Computed values

compound; symmetry; case; functional; result
C2H5AgN2O5; P21/c; (010) surface, ending in Ag over O; r2SCAN+rVV10; shift of the outer Ag atoms toward the vacuum, relative to the slab midplane -0.45 angstrom
lanthanum(III) phosphate (LaPO4); P2_1/c, #14; (001) surface, half a layer of O termination above La; DFT (r2SCAN); shift of the outer O atoms toward the vacuum, relative to the slab midplane 0.65 angstrom
V3SiC; Cmcm, #63; (130) surface, Si termination above V; DFT (r2SCAN); shift of the outer Si atoms toward the vacuum, relative to the slab midplane 0.07 angstrom
CoTiP; Pnma, #62; (001) surface, Ti termination above P; DFT (r2SCAN); shift of the outer Ti atoms toward the vacuum, relative to the slab midplane -0.10 angstrom